DFT results

- orthorhombic FeNbZr (Amm2): r2SCAN meta-GGA average partial charge on zirconium by Bader partitioning 1.19 e, average partial charge on niobium by Bader partitioning -0.30 e, average partial charge on iron by Bader partitioning -0.90 e
- W7Mo5 (C2/m): r2SCAN meta-GGA average partial charge on tungsten by Bader partitioning -0.06 e, average partial charge on molybdenum by Bader partitioning 0.08 e
- rhombohedral Co12ErB6 (R-3m): r2SCAN meta-GGA average partial charge on erbium by Bader partitioning 1.79 e, average partial charge on cobalt by Bader partitioning 0.04 e, average partial charge on boron by Bader partitioning -0.37 e
- tetragonal K2TeAt4 (I4/mmm): r²SCAN+rVV10 average partial charge on potassium by Bader partitioning 0.83 e, average partial charge on tellurium by Bader partitioning 0.19 e, average partial charge on astatine by Bader partitioning -0.46 e